Calculated properties

Mo5Ge3 in I4/mcm was studied in PET-OMat-S (machine-learned potential), where its formation energy equals -0.11 eV atom⁻¹.